First-principles data

With TASK, we obtain for N-on-O substitution near the SiO2/polar Al0.25Ga0.75N interfaces (1.2 Å into amorphous SiO2 from interface 2 (N face, (000-1), of Al0.25Ga0.75N), site bonded to 2 Si) (remark: one site in one model; a metastable level in HSE06; includes a wider rearrangement of the stack; not converged with the cell's size; the same calculation in HSE06 missed its lab check) a thermodynamic charge-state transition energy (+1/0) from the valence band top of Al0.25Ga0.75N of 2.13 eV.